Calculated properties

FeRu2Ta3 (P4/mmm); r2SCAN; states at the Fermi level 0.53 per eV per atom
As2CsInMg (C2/m); r²SCAN+rVV10 (remark: elastically unstable); density 4.39 g/cm³
zircon-type praseodymium orthovanadate; r2SCAN; field gradient Vzz (V) -4.15 ×10²¹ V/m²; field gradient's asymmetry (V) 0.00; quadrupole coupling size (V) 5.22 MHz; highest NQR line (V) 1.12 MHz; field gradient Vzz (O) 1.98 ×10²¹ V/m²; field gradient's asymmetry (O) 0.54
AlPt2Rh (Fmmm); r2SCAN; states at Fermi level with spin-orbit coupling 0.60 per eV per atom; cohesive energy with spin-orbit coupling 5.45 eV/atom
Au4Ba2In3Zn (P-4m2); r2SCAN; interband ε2 (0.5 eV) 50; interband ε2 (0.75 eV) 33; interband ε2 (1 eV) 34; interband ε2 (1.25 eV) 27; interband ε2 (1.5 eV) 29; interband ε2 (2 eV) 17
MnFePd4 (Cmmm); r2SCAN; nearest neighbours (Fe–Pd) 2.63 Å; nearest neighbours (Mn–Pd) 2.63 Å
Sc12MgCo6 (Im-3); r2SCAN; site moments (Sc) 0.16 μB; site moments (Mg) 0.13 μB; site moments (Co) -0.77 μB
ordered Mg0.1875Zn0.8125 (Amm2); r2SCAN; nearest neighbours (Zn–Zn) 2.68 Å; nearest neighbours (Mg–Zn) 2.77 Å
IrSTe2Y4 (P2/m); r²SCAN+rVV10; mean Bader charge (Y) 1.73 e; mean Bader charge (Ir) -2.54 e; mean Bader charge (Te) -1.39 e; mean Bader charge (S) -1.61 e
MgAl7 (Fm-3m); r2SCAN; unscreened plasma energy of free electrons 10.03 eV; lowest plasmon 15.51 eV; plasmonic quality −ε1/ε2 at 633 nm 1.2; sunlight absorbed by an opaque piece 12 %; daylight through a 10 nm film 7 %; mean interband ε2 from 800 to 2500 nm 65
Mo5W (C2/m); r2SCAN; elastic constant (C46) -0.5 GPa
KO5PuZn (C2/c); r2SCAN; sizes of spin moments (with spin-orbit coupling, Pu) 1.04 μB
AgF6MgSc (P-31c); r2SCAN; gap slope with pressure -34.7 meV/GPa; computed gap slope with log volume 1.50 eV; computed least direct gap slope with log volume 1.44 eV; hydrostatic bulk modulus 43.1 GPa
AuBr3Fr (I4/mmm); r²SCAN+rVV10 shifted to the HSE06 gap; refractive index at 589 nm (across c) 1.30; refractive index at 589 nm (along c) 2.29
C3NTi4 (Pm-3m); r2SCAN; interband ε2 (0.5 eV) 40; interband ε2 (0.75 eV) 17; interband ε2 (1 eV) 10; interband ε2 (1.25 eV) 9.0; interband ε2 (1.5 eV) 11; interband ε2 (2 eV) 11
CaGaSi (P63/mmc); r2SCAN; resistivity times mean free path along worst axis 46.7 ×10⁻¹⁶ Ω m²